Simulation summary

[LAK on r2SCAN geometries] β-Ga2O3 (C2/m) with substitutional As_Ga at a concentration of 3.2×10²¹ cm⁻³ (8.33% of Ga sites), dopants: neutral and periodic, site neighbors: 6 O, lattice: undoped r2SCAN, site symmetry: m, SOC: off (remark: not checked against measurements; the conduction band edge is ill-defined): ΔE of the lowest split CBM level (doped minus undoped) = -2.011 eV, spectral weight carried by the lowest level arising from the conduction-band-edge splitting = 35 %, E(2nd-lowest split CBM level, doped) − E_CBM(undoped) = 0.659 eV, spectral weight of the second-lowest CBM-derived level = 62 %
[DFT-r2SCAN] Ia-3 In2O3 containing 1.9×10²¹ Bi atoms/cm³ in place of 6.25% of the In atoms, ordered array of neutral impurities, 6 nearest-neighbor O, pure host's r2SCAN lattice, local symmetry -3, spin-orbit coupling neglected (remark: not checked against measurements; another form is close in energy, and other methods may prefer it; the conduction band edge is ill-defined): ΔE of the lowest split CBM level (doped minus undoped) = -1.195 eV, spectral weight carried by the lowest level arising from the conduction-band-edge splitting = 49 %, E(2nd-lowest split CBM level, doped) − E_CBM(undoped) = 0.840 eV, spectral weight of the second-lowest CBM-derived level = 48 %